Computed values

amorphous aluminum boron zirconium silicon oxynitride (Al0.63B0.17Zr0.12Si0.08O0.8N0.533); r²SCAN+rVV10 (remark: a learned potential made the glass); density 3.361 g/cm³; Young's modulus 151 GPa; mean coordination of the cations 4.30; mean bond length 1.845 Å; formation energy -2.34 eV/atom
amorphous Si54B38Zr8 oxide; DFT (r2SCAN) (remark: a learned potential made the glass); static dielectric constant 4.44
Fe0.61Si0.2Zr0.1Ta0.09 glass; DFT (r2SCAN) (remark: a learned potential made the glass); density 8.012 g/cm³; mean coordination 12.3; mean bond length 2.676 Å; formation energy -0.122 eV/atom
amorphous Te0.76As0.14Si0.1; a learned potential; density 5.256 g/cm³; number density 28.70 atoms/nm³; mean coordination 2.552
amorphous Ti49Ta25Zr14Nb12 oxide; r²SCAN+rVV10 (remark: a learned potential made the glass); density 5.348 g/cm³; Young's modulus 105 GPa; mean coordination of the cations 5.77; mean bond length 1.979 Å; formation energy -3.20 eV/atom
amorphous zinc indium oxide (In/(Zn+In) = 0.29); r²SCAN+rVV10 (remark: a learned potential made the glass); density 6.103 g/cm³; Young's modulus 101 GPa; mean coordination of the cations 4.53; mean bond length 2.046 Å; formation energy -1.61 eV/atom
amorphous Hf0.75Sr0.25O1.75; r²SCAN+rVV10 (remark: a learned potential made the glass); density 8.152 g/cm³; Young's modulus 119 GPa; mean coordination of the cations 6.44; mean bond length 2.241 Å; formation energy -3.66 eV/atom
amorphous hafnium lanthanum oxynitride (Hf0.59La0.41O1.283N0.341); r²SCAN with HSE06's shift (remark: a learned potential made the glass); computed Tauc gap 3.92 eV; refractive index at 633 nm 2.208
amorphous B0.53Al0.47Ox; DFT (r2SCAN) (remark: a learned potential made the glass); static dielectric constant 5.63
amorphous La59Hf41 oxide; DFT (r2SCAN) (remark: a learned potential made the glass); static dielectric constant 23.4
amorphous Se0.41Ge0.33Sb0.2S0.06; r²SCAN with HSE06's shift (remark: a learned potential made the glass); refractive index at 1550 nm 3.819
amorphous Zr0.53Si0.39Ta0.08O2.04; r²SCAN+rVV10 (remark: a learned potential made the glass); density 4.329 g/cm³; Young's modulus 94.5 GPa; mean coordination of the cations 5.23; mean bond length 1.957 Å; formation energy -3.30 eV/atom
a-Ta0.67Si0.25Sr0.08O2.255; r²SCAN with HSE06's shift (remark: a learned potential made the glass); computed Tauc gap 4.90 eV; refractive index at 633 nm 1.900
amorphous tin indium oxide (In/(Sn+In) = 0.42); r²SCAN+rVV10 (remark: a learned potential made the glass); density 6.627 g/cm³; Young's modulus 117 GPa; mean coordination of the cations 5.76; mean bond length 2.103 Å; formation energy -1.76 eV/atom
amorphous Al48Zr30Hf22 oxide; r²SCAN with HSE06's shift (remark: a learned potential made the glass); computed Tauc gap 5.39 eV; refractive index at 633 nm 1.947
amorphous aluminum hafnium silicon oxynitride (Al0.82Hf0.12Si0.06O1.06N0.353); r²SCAN with HSE06's shift (remark: a learned potential made the glass); computed Tauc gap 4.67 eV; refractive index at 633 nm 1.854
amorphous Al0.74B0.26Ox; r²SCAN+rVV10 (remark: a learned potential made the glass); density 2.928 g/cm³; Young's modulus 145 GPa; mean coordination of the cations 4.26; mean bond length 1.731 Å; formation energy -3.03 eV/atom
amorphous Ge22Se78; r²SCAN+D3 (remark: a learned potential made the glass); formation energy -0.104 eV/atom
amorphous Se0.54Ge0.28As0.18; r²SCAN+D3 (remark: a learned potential made the glass); formation energy -0.118 eV/atom
amorphous Ge23In12S65; DFT (r2SCAN) (remark: a learned potential made the glass); static dielectric constant 9.06
amorphous La0.42Ti0.38Al0.2O1.69; DFT (r2SCAN) (remark: a learned potential made the glass); static dielectric constant 20.4
amorphous aluminum zirconium hafnium yttrium oxynitride (Al0.59Zr0.26Hf0.1Y0.05O0.738N0.628); DFT (r2SCAN) (remark: a learned potential made the glass); static dielectric constant 17.4
amorphous Al0.67Zr0.27Nb0.06O1.7; r²SCAN+rVV10 (remark: a learned potential made the glass); density 4.094 g/cm³; Young's modulus 149 GPa; mean coordination of the cations 5.22; mean bond length 1.933 Å; formation energy -3.32 eV/atom
amorphous S0.56Ge0.44; DFT (r2SCAN) (remark: a learned potential made the glass); static dielectric constant 12.6